Computed values

B2 nickel monoaluminide(110) surface (Pm3̄m), slab: large by RPBE → adsorption energy of O by RPBE -0.38 eV